Simulation summary

| Formula | System | Theory | Remark | Result |
|---|---|---|---|---|
| added Zn atom in a-Ta4N | relaxation started from the biggest holes in the network, averaged over sites | r2SCAN meta-GGA | this method missed its lab check; a learned potential made the glass; single hops understate the barrier to diffusion | lowest barrier for a single hop 2.44 eV; solution energy at the saddle point of the lowest-barrier hop, relative to bulk Zn 2.25 eV |
| fluorine ingress at the Co/Si-terminated (110) face of CoSi2 | 9.9 fluorine adatoms per square nanometer (8 per cell), all left on the surface but the most weakly bound, which moves from its best surface site to its best buried site no deeper than 2.15 Å | r2SCAN+rVV10 + harmonic transition-state theory on rescaled rev-vdW-DF2 geometries and vibrations | not checked against measurements; the shallow and deep sites lie at nearly one depth; the layer reconstructs the surface, and other reconstructions may be lower; metastable, as a structure with a displaced host atom lies lower; the saddle leads to a state with another adatom moved | common logarithm of the first-order rate constant (s⁻¹) at 200 °C -24.9; common logarithm of the first-order rate constant (s⁻¹) at 300 °C -18.4; common logarithm of the first-order rate constant (s⁻¹) at 400 °C -13.9 |
| amorphous oxide with a metal composition of In:Ga:Zn = 1:4:1 | Ga atom (bonded to 5 O; 3.84 Å from the defect) at an O vacancy (charge 0; the missing O was bonded to 1 Ga and 2 Zn; nearest metals Zn at 1.5 Å, Ga at 1.7 Å, Zn at 1.9 Å, Ga at 3.2 Å and In at 3.6 Å) | r2SCAN meta-GGA | such values missed their lab check; a learned potential made the glass; includes a lasting rearrangement of the glass | quadrupole interaction constant C_Q of the ⁷¹Ga nucleus -10.7 MHz; quadrupolar asymmetry parameter ηQ 0.63 |
| 4H-silicon carbide | substitutional phosphorus impurity at the silicon site paired with a substitutional titanium impurity at the silicon site, 4H polytype, charge 0, spin 1/2, on the quasi-cubic site of Si and the quasi-cubic site of Si, about C1 symmetry, nucleus: P with 4 C at 1.75 to 1.83 Å, part of the defect, 3.16 Å from the atom with the most spin | r2SCAN on HSE06 geometries | - | spin density integrated over the atom's Voronoi cell 0.022 electrons |
| am-Al2O3 with a surface F concentration of 7.2 at./nm² | O atom (bonded to Ru, and to Al of the surface) of intact adsorbed RuO4, surface coverage 0.90 nm⁻² | r2SCAN ΔSCF on r2SCAN+rVV10 geometries | not checked against measurements; one small patch, and a learned potential made the glass; the surface is metastable, as it has a lower form | ΔBE_initial(O 1s) vs. O bonded to Ru in RuO4(g) 1.19 eV |
| organosilicate glass (SiCOH) with one methyl group to three Si (modelled as Si30C10O55H30) | reaction Si-O + HBr → Si-Br + H-O of one molecule with one Si-O bond, at one 1.63 Å bond picked for a low product, with the attacked Si bonded to 3 O and 1 C, and the leaving O to 2 Si at an angle of 151° to the bond, at the transition state | r2SCAN+rVV10 | the glass is a bond-switching model | distance between the attacked Si and the leaving O 1.99 angstrom; distance between the attacked Si and the Br of the molecule 2.64 angstrom; Br(molecule)–H(transferred) distance 2.00 angstrom; d(O_leaving–H_transferred) 1.01 angstrom |
| gallium(III) nitride | substitutional lithium impurity at the gallium site paired with a substitutional tin impurity at the gallium site, charge -1, Cs symmetry, local vibrational mode: the 9th highest of 9, in a phonon gap | r2SCAN meta-GGA | - | fraction of the mode's kinetic energy localized on the defect's Li atom 0.38; modal KE fraction (N neighbour, 2.03 Å from defect Li) 0.20; modal KE fraction (N neighbour, 2.04 Å from defect Li) 0.09; fraction of the mode's kinetic energy on a nearby Ga atom (larger contribution of 2 such atoms) 0.07; fractional contribution of a nearby gallium atom to the kinetic energy of the mode (lesser of 2 such contributions) 0.07; kinetic energy fraction of the mode localized on a Sn atom near the defect 0.03 |
| germanium | substitutional arsenic impurity paired with a substitutional arsenic impurity, charge-state-specific ground-state geometry | r2SCAN meta-GGA | the pair may not be bound | relaxation volume ΔV_rel of the +1 charge state, Fermi energy at the valence band edge 8.8 Å³; V_rel (q = +1, EF = CBM) 16.3 Å³; linear strain dependence of the formation energy under in-plane biaxial tension on (001), defect charge +1, Fermi level pinned at the valence band edge -51 meV/%; minimum ∂E_form/∂ε over orientations, uniaxial tension along [110] with lateral relaxation, charge state +1, Fermi level at Ev -54 meV/%; formation energy change per unit tensile strain under [110] uniaxial stress, highest value over orientations, q = +1, EF at the valence band maximum 3 meV/% |